C impurity at the bcc-W Σ19(116)[11̄0] STGB, one solute atom per 0.62 nm²; RPBE (remark: only its sign in r2SCAN was checked against measurements); Δ(2γ_int) per solute atom in the Rice-Wang model, solute at its most stable site on either fracture surface (negative = embrittling) -0.78 eV
hexagonal La₂O₃, complex of an Al-on-La substitution and an O vacancy (Al_La–V_O), charge -1, spin 1/2, on the O site with 4 La at a mean 2.39 Å, about Cs symmetry, nucleus: O with 4 La at 2.33 to 2.43 Å, 2.43 Å from the atom with the most spin, mean of 2 alike; PBEsol on HSE06 geometries; ¹⁷O A_iso -0.26 MHz; electron–nuclear dipolar coupling constant T for ¹⁷O (A∥ = A_iso + 2T) -3.04 MHz; ¹⁷O quadrupolar coupling constant CQ 0.90 MHz; spin density integrated over the atom's Voronoi cell 0.068 electrons
InAl7N8 (Cm), B on N's site, an ordered alloy, on the 2a site with 4 Al neighbours at a mean 1.94 Å; HSE06 (remark: a charge may not be stable); most positive thermodynamically stable charge state 6 e
α-quartz SiO2 (P3221), Ge on Si's site next to S on O's site, charge +1, spin 1/2, about C1 symmetry, nucleus: O with 2 Si at 1.62 Å, 3.31 Å from the atom with the most spin; PBEsol on HSE06 geometries; ¹⁷O A_iso -4.54 MHz; electron–nuclear dipolar coupling constant T for ¹⁷O (A∥ = A_iso + 2T) -2.74 MHz; ¹⁷O quadrupolar coupling constant CQ -4.98 MHz; spin density integrated over the atom's Voronoi cell 0.019 electrons
non-crystalline In₂O₃, In atom (bonded to 5 O at 2.06 to 2.20 Å), defect-free, quenched sample 7; r2SCAN (remark: such values missed their lab check, which had only other elements; a learned potential made the glass); ¹¹⁵In quadrupolar coupling constant C_Q 181 MHz; asymmetry parameter η of the electric field gradient tensor 0.47
amorphous Ga-Zn oxide (Ga:Zn = 1:5), Ga atom (with a share of the trapped electrons; neighbours O at 1.87, 1.90 and 1.94 Å; nearest metal Ga at 2.51 Å; 1.76 Å from the defect) at an O vacancy (charge 0; the missing O was bonded to 2 Ga and 1 Zn; nearest metals Ga at 1.6 Å, Ga at 1.8 Å, Zn at 2.5 Å, Zn at 3.0 Å and Zn at 3.4 Å); r2SCAN (remark: such values missed their lab check; a learned potential made the glass); ⁷¹Ga C_Q -13.4 MHz; asymmetry parameter η of the electric field gradient tensor 0.30
HI* → H* + I* on Si-terminated tetragonal WSi₂(112) with 14.5 preadsorbed O atoms per nm², 1.24 nm² cell; optB88-vdW//rev-vdW-DF2 (remark: the same calculation in rev-vdW-DF2 missed its lab check on clean surfaces' barriers; the layer has a lower arrangement that the search missed; the barrier may be too high, as the path starts above the reactants' lowest state; the surface itself rearranges; the layer rearranges into a higher form than its reference, and a lower one may exist; may include a further rebuilding of the surface); transition-state energy referenced to the vapour-phase reactant 1.71 eV
reaction Mo(NH2)Cp2* + H* → Mo(NH2)(Cp)* + CpH* on Mo/N-terminated β-Mo2N(001); harmonic transition-state theory on r²SCAN+rVV10//rev-vdW-DF2 (remark: the same calculation in rev-vdW-DF2 missed its lab check on barriers; an adsorbate's ring lies on the surface, and has nearly left its metal; only an estimate, as no saddle converged); common logarithm of the rate constant of the forward reaction in s⁻¹ per site, at 200 °C and unit coverages -9.2; common logarithm of the rate constant of the forward reaction in s⁻¹ per site, at 300 °C and unit coverages -5.3; common logarithm of the rate constant of the forward reaction in s⁻¹ per site, at 400 °C and unit coverages -2.6
atomic Cl adsorbed on Al-terminated RuAl(100) precovered with 5.6 Cl per nm², 1.07 nm² cell; RPBE//rev-vdW-DF2 (remark: the same calculation in rev-vdW-DF2 missed its lab check on clean surfaces; the search may have missed a lower arrangement of the layer); binding energy to the surface (negative if bound) -3.21 eV; change in adsorption energy relative to the clean surface (positive = weaker binding) 0.71 eV
B-Nb2O5 (C2/c), Cu on Nb's site; r²SCAN with HSE06 band edges (remark: less sure for a partly filled d or f shell; the host's gap is unsure; this method missed its lab check); transition level ε(3+/1+) measured from the VBM 0.92 eV; transition level ε(3+/1+) measured down from the CBM 3.14 eV; transition level ε(1+/2-) measured from the VBM 1.56 eV; transition level ε(1+/2-) measured down from the CBM 2.50 eV; transition level ε(2-/3-) measured from the VBM 2.24 eV; transition level ε(2-/3-) measured down from the CBM 1.82 eV
zinc-blende GaAs, Fe in an interstitial position (Feᵢ), net spin 4 μB at charge +2 and 3 μB at charge +1, in a metastable form at charge +1; DD-r²SCAN (remark: such barriers missed their lab check, and real ones can be far lower); Eb (Marcus), electron capture, q = +2 1.23 eV; Marcus-theory energy barrier to hole capture, initial charge +1 0.05 eV
Co diffusion along the (11-22)[1-100] symmetric tilt grain boundary in hcp Ru; r2SCAN (remark: this method missed its lab check); activation energy for diffusion along [11̄00] (including any defect formation energy) 4.18 eV; activation energy for diffusion along [112̄3̄] (including any defect formation energy) 3.53 eV; activation energy difference relative to bulk diffusion, along the easiest direction -1.27 eV; Ea,gb(min) − Ea,bulk + ΔE_seg -1.43 eV
gas-phase dissociative ionization Pt(OH)(acac) + e⁻ → Pt(OH)⁺ + acac + 2 e⁻, acac: acetylacetonato; B2GP-PLYP-D3(BJ)//ωB97X-D3(BJ) (remark: not checked against measurements); thermochemical threshold Eth(0 K) 12.85 eV
gas-phase conversion of GeH₃OH to GeH₂(OH)₂ via protonolysis by H₂O with release of H₂; ωB97M-V//ωB97X-D3(BJ); ΔH_rxn at 298 K -34.4 kJ/mol; Gibbs free energy of the products relative to the reactants at 100 °C and 1 bar -22.7 kJ/mol; Gibbs free energy of the products relative to the reactants at 200 °C and 1 bar -20.1 kJ/mol; Gibbs free energy of the products relative to the reactants at 300 °C and 1 bar -17.7 kJ/mol; Gibbs free energy of the products relative to the reactants at 400 °C and 1 bar -15.7 kJ/mol
short-circuited CoSi₂(110)/Hf₀.₅Zr₀.₅O₂(001)/CoSi₂(110) capacitor with a ferroelectric Pca2_1 film, 8 cation planes thick, ordered alloy, fluorite-type CoSi2 strained to fit the film, abrupt single-domain model, polarization counted from cubic fluorite; r²SCAN+rVV10 (remark: not checked against measurements); Ez in the film (+z along the out-of-plane polarization) 2.4 MV/cm
bilayer of H-WSTe (S-W-Te from the bottom) in AbA BcB stacking, sites lettered from the bottom, anions in capitals; optB86b-vdW (remark: not checked against measurements; rough, as the gap is nearly or fully closed); calculated VBM–CBM gap 0.15 eV